compound  symmetry  system  functional  result
rhombohedral MgGa2TiO6  R3, #146  same cell size and shape as MgAl2TiO6  HSE06  computed direct gap Eg,dir 5.489 eV
rhombohedral Ga2Se2Te  R-3m, #166  (0001) plane strained biaxially by +1%, remaining dimensions unchanged  LDA  min. optical phonon freq. at Γ (imag. as negative) -41.78 1/cm